Computed values

Compound & Space group & System & Functional & Remark & (dE_f/dε_∥)_min over orientations, (001) biaxial strain, tension positive, q = -1, E_F = E_VBM [meV/%] & Upper bound over defect orientations of the formation energy change per unit tensile biaxial strain in the (001) plane, charge -1, Fermi level at VBM [meV/%] & Lowest slope of formation energy vs. tensile strain among defect orientations, uniaxial stress along [110], charge -1, Fermi level at the valence band maximum [meV/%] & max ∂E_form/∂ε for [110] uniaxial stress, tension positive, maximum taken over orientations, charge state q = -1, ε_F = VBM [meV/%] \\
\hline
cubic Y2O3 & Ia-3 & Si on Y's site next to Zr on Y's site, in its lowest form at each charge & HSE06 hybrid DFT & the supercell may bias an open shell's anisotropy; not checked against measurements & -71 & 83 & -44 & 97 \\